{"compound": "ordered Ge0.25Si0.75", "space_group": "P-4m2, tetragonal", "system": "shear strain of +4.5% between the [100] and [001] directions", "method": "GFN1-xTB (tight binding)", "strain energy Es [meV per atom]": 7.480, "shear stress component [GPa]": 2.348}
{"compound": "Cs2GeP2", "space_group": "Ibam, orthorhombic", "system": "(100) in-plane biaxial strain of -3.6%, no out-of-plane cell relaxation", "method": "LDA", "strain energy Es [meV per atom]": 20.09, "average of the two in-plane principal stresses (tension taken as positive) [GPa]": -3.003}